DFT results

[r2SCAN+SOC] InGeO₃ (C2/c, no. 15): spin splitting ΔEVB = 0.00 meV, linear-in-k valence-band spin-splitting parameter = 0.00 eV Å, spin-orbit-induced spin splitting in the conduction band = 0.00 meV, linear spin-splitting coefficient of the conduction band = 0.00 eV Å
[DFT (r2SCAN)] strontium hydride fluoride (P4/nmm, no. 129): effective mass of conduction electrons within the a–b plane = 0.69 m_e, electron m* (∥ c) = 0.70 m_e
[DFT (r2SCAN)] Y₃Co₂ (Cmmm, no. 65): yttrium 4d density of states at the Fermi energy per eV per yttrium atom = 0.45, cobalt 3d density of states at the Fermi energy per eV per cobalt atom = 0.27
[r2SCAN+rVV10] C12H13NO5 (P-1): electron mass 13° off the a-axis = 2.1 m_e, electron effective mass me* at 16° to [01−1] = 9.0 m_e
[DFT (r2SCAN)] Y₅Ge₃ (I4/mcm, no. 140): mean Y Bader volume = 18.9 Å^3, mean Ge Bader volume = 34.6 Å^3
[r2SCAN+rVV10] C₈H₉NO₂S (P-1, no. 2): electron density-of-states effective mass = 4.7 m_e, NC (300 K) = 2.5e+20 cm^-3, energy separation to the next conduction band = 0.11 eV, effective hole mass = 11 m_e, DOS effective mass m*_DOS (holes) = 10 m_e, hole effective density of states (Nv) at 300 K = 8.4e+20 cm^-3
[DFT (r2SCAN)] Mg₆IrZn (I4/mmm, no. 139): real part of the dielectric function at 633 nm = -17, ε2 at 633 nm = 23
[DFT (r2SCAN)] Sc₂Co₇ (C2/m, no. 12): N(EF) = 0.90 per eV per atom
[DFT (r2SCAN)] Rh₂CrGe (I4/mmm, no. 139): R at λ = 450 nm = 59 %, R at λ = 550 nm = 63 %, R at λ = 633 nm = 59 %, R at λ = 650 nm = 59 %
[DFT (r2SCAN)] Cu6Au (R-3m): CIE L* = 87, CIELAB a* = 1, CIELAB b* (+ yellow, − blue) = 7, CIELAB chroma C* = 7
[r2SCAN+U] perovskite dysprosium ferrite: Fe–O nearest-neighbor distance = 2.00 Å, Dy–O nearest-neighbor distance = 2.23 Å
[r2SCAN+U] Na₃Sc₃CrO₈ (R-3m, no. 166): electron density-of-states effective mass = 9.3 m_e, NC (300 K) = 7.1e+20 cm^-3, ΔE to next CB (same spin) = 1.40 eV, effective hole mass = 6.0 m_e, DOS effective mass m*_DOS (holes) = 9.5 m_e, hole effective density of states (Nv) at 300 K = 7.4e+20 cm^-3